{"compound": "Pb3Sn2HgTe6", "space_group": "Pm, #6", "system": "neutral vacant Sn site (site 1 of 2), 24-atom supercell, elemental reference states", "method": "DFT (PBEsol)", "E_form [eV]": 1.22}
{"compound": "Ta3MoAs3P", "space_group": "Cm, #8", "system": "neutral vacant Ta site (site 1 of 3), 24-atom supercell, elemental reference states", "method": "r2SCAN meta-GGA", "E_form [eV]": 2.41}
{"compound": "Ca2Y3S6", "space_group": "C2/m, #12", "system": "neutral Ca-on-Y antisite defect (site 1 of 2), 33-atom supercell, elemental reference states", "method": "r2SCAN meta-GGA", "E_form [eV]": -0.12}
{"compound": "Ga3Al4P2As5", "space_group": "I-4m2", "system": "neutral Ga vacancy (next to 2 As and 2 P), 28-atom cell, from the pure elements", "method": "HSE06 hybrid DFT", "remark": "doubtful: it includes the strain energy of another functional's geometry", "E_form [eV]": 4.88}
{"compound": "FrTl2F7", "space_group": "Cmmm, #65", "system": "neutral vacant Tl site, 30-atom supercell, elemental reference states", "method": "DFT (PBEsol)", "E_form [eV]": 9.67}
{"compound": "ScNi8Au3", "space_group": "R3m, #160", "system": "neutral Sc-on-Au antisite defect (next to 3 Au, 12 Ni and 1 Sc), 36-atom supercell, elemental reference states", "method": "vdW-DF-cx", "remark": "doubtful: it includes the strain energy of another functional's geometry", "E_form [eV]": -2.48}
{"compound": "Hf3Ta2NbC6", "space_group": "P-1, #2", "system": "neutral interstitial O, 24-atom supercell, elemental reference states", "method": "r²SCAN+D3(BJ)-ATM", "remark": "doubtful: it includes the strain energy of another functional's geometry", "E_form [eV]": 1.72}
{"compound": "ordered CdSe0.5Te0.5", "space_group": "Cm, #8", "system": "neutral vacant Te site (site 2 of 2), 32-atom supercell, elemental reference states", "method": "DFT (PBEsol)", "E_form [eV]": 2.28}
{"compound": "ordered Cd0.6Hg0.4Se", "space_group": "Cm, #8", "system": "neutral Se self-interstitial, 30-atom supercell, elemental reference states", "method": "r²SCAN+SOC", "remark": "doubtful: it includes the strain energy of another functional's geometry", "E_form [eV]": 1.41}
{"compound": "Nb3WVC5", "space_group": "R3m, #160", "system": "neutral vacant C site (site 5 of 5), 40-atom supercell, elemental reference states", "method": "r²SCAN-L", "remark": "doubtful: it includes the strain energy of another functional's geometry", "E_form [eV]": -0.44}
{"compound": "YCoSi", "space_group": "P4/nmm", "system": "neutral Y vacancy, 24-atom cell, from the pure elements", "method": "DFT-LDA", "remark": "doubtful: it includes the strain energy of another functional's geometry", "E_form [eV]": 3.53}
{"compound": "Zr3Ru4Ga", "space_group": "R-3m", "system": "neutral Ru-on-Zr antisite (8-fold site), 32-atom cell, from the pure elements", "method": "PET-MAD-S 1.6 (machine-learned potential)", "E_form [eV]": 3.33}
{"compound": "Mg5Ta3N8", "space_group": "R-3m, #166", "system": "neutral vacant Mg site (site 2 of 3), 32-atom supercell, elemental reference states", "method": "DFT (PBEsol)", "E_form [eV]": 3.37}
{"compound": "Mg2YSi2", "space_group": "P4/mmm", "system": "neutral Mg vacancy (site 2 of 2), 30-atom cell, from the pure elements", "method": "HSE06 hybrid DFT", "remark": "doubtful: it includes the strain energy of another functional's geometry", "E_form [eV]": 0.89}
{"compound": "CuMn4GaSe8", "space_group": "I-4m2, #119", "system": "neutral vacant Se site (next to 1 Ga and 3 Mn), 28-atom supercell, elemental reference states", "method": "HSE06 hybrid DFT", "remark": "doubtful: it includes the strain energy of another functional's geometry", "E_form [eV]": 1.81}
{"compound": "NiIn6Bi2", "space_group": "P31m", "system": "neutral Bi interstitial, 27-atom cell, from the pure elements", "method": "AM05", "remark": "doubtful: it includes the strain energy of another functional's geometry", "E_form [eV]": 0.28}
{"compound": "Ca3Ag4Al7", "space_group": "P-1", "system": "neutral Ag vacancy (9-fold site), 28-atom cell, from the pure elements", "method": "SevenNet-0 (machine-learned potential)", "E_form [eV]": 1.04}
{"compound": "In3GaAs4", "space_group": "Pmm2", "system": "neutral Ga vacancy, 32-atom cell, from the pure elements", "method": "DFT (PBEsol)", "E_form [eV]": 3.28}
{"compound": "Au3In5Sn", "space_group": "P3m1, #156", "system": "neutral vacant In site (site 4 of 5), 36-atom supercell, elemental reference states", "method": "r2SCAN meta-GGA", "E_form [eV]": 0.85}
{"compound": "Rh5AuIn4", "space_group": "P4/mmm, #123", "system": "neutral Rh-on-Au antisite defect, 40-atom supercell, elemental reference states", "method": "DFT (PBEsol)", "E_form [eV]": 0.83}
{"compound": "EuAg4In8", "space_group": "C2/m, #12", "system": "neutral vacant In site (site 2 of 4), 26-atom supercell, elemental reference states", "method": "DFT (PBEsol)", "E_form [eV]": 0.52}
{"compound": "TiNb2WAl12", "space_group": "Cmm2, #35", "system": "neutral interstitial C, 48-atom supercell, elemental reference states", "method": "r2SCAN meta-GGA", "E_form [eV]": 1.40}
{"compound": "Ag12CuIn3", "space_group": "P4/mmm, #123", "system": "neutral vacant In site (site 1 of 2), 32-atom supercell, elemental reference states", "method": "r²SCAN+rVV10", "remark": "doubtful: it includes the strain energy of another functional's geometry", "E_form [eV]": 1.11}
{"compound": "Co5CuAl6", "space_group": "Cmmm, #65", "system": "neutral vacant Co site (site 2 of 3), 36-atom supercell, elemental reference states", "method": "r2SCAN meta-GGA", "remark": "doubtful: it includes the strain energy of another functional's geometry", "E_form [eV]": 1.25}
{"compound": "ZrW2O8", "space_group": "Pmn2_1, #31", "system": "neutral vacant W site (site 2 of 2), 44-atom supercell, elemental reference states", "method": "AM05", "remark": "doubtful: it includes the strain energy of another functional's geometry", "E_form [eV]": 12.65}
{"compound": "K2Na2SSe", "space_group": "P4mm", "system": "neutral K interstitial, 24-atom cell, from the pure elements", "method": "r2SCAN meta-GGA", "E_form [eV]": 2.21}
{"compound": "Cs2IrPdO6", "space_group": "P-3m1, #164", "system": "neutral Cs self-interstitial, 30-atom supercell, elemental reference states", "method": "DFT (PBEsol)", "remark": "not the ground state; doubtful: the cell isn't fully relaxed", "E_form [eV]": -0.11}
{"compound": "RhNiAuIn", "space_group": "F-43m, #216", "system": "neutral vacant Au site, 32-atom supercell, elemental reference states", "method": "r²SCAN+rVV10", "E_form [eV]": 1.62}
{"compound": "Co3Ni5", "space_group": "Pmm2", "system": "neutral Ni vacancy (site 2 of 5), 32-atom cell, Co-rich", "method": "r²SCAN+rVV10", "remark": "doubtful: it includes the strain energy of another functional's geometry", "E_form [eV]": 1.62}
{"compound": "SnGe11", "space_group": "R3", "system": "neutral Ge vacancy (site 4 of 7), 48-atom cell, Sn-rich", "method": "HSE06 hybrid DFT", "remark": "doubtful: it includes the strain energy of another functional's geometry", "E_form [eV]": 2.87}
{"compound": "ordered In0.5Ga0.5P", "space_group": "R-3m, #166", "system": "neutral In-on-P antisite defect (next to 1 P), 32-atom supercell, elemental reference states", "method": "r2SCAN meta-GGA", "remark": "doubtful", "E_form [eV]": 1.58}
{"compound": "ZrCuGaS3", "space_group": "Cmcm, #63", "system": "neutral Cu-on-S antisite defect (3-fold site), 36-atom supercell, elemental reference states", "method": "HSE06 hybrid DFT", "remark": "doubtful: it includes the strain energy of another functional's geometry", "E_form [eV]": 3.53}